Computed values

With DFT (PBEsol), we obtain for B8 Ca1 Li1 N3 O3 Sc8 (space group P3m1, trigonal) a density of 3.83 g/cm³, an energy above competing phases of 59 meV/atom and a states at Fermi level of 0.14 per eV per atom.
With r2SCAN's bands fitted to HSE06's (with spin-orbit coupling), we obtain for Po1 Sr1 (space group Fm-3m, cubic) (temperature: 300, bands: hse06, carriers: electrons, doping: 19) a band gap of the bands used, in HSE06 with spin-orbit coupling of 1.37 eV.
With DFT (r2SCAN), we obtain for scheelite-type LuVO4 (space group I41/a, tetragonal) a lattice thermal conductivity in its best direction at 300 K by the Boltzmann equation in r2SCAN of 6.73 W/(m K).
With DFT (r2SCAN), we obtain for Cu2 Pb1 Si1 Te4 (space group I-42m, tetragonal) a density of 6.03 g/cm³, an energy above competing phases of 98 meV/atom and a cohesive energy of 3.17 eV/atom.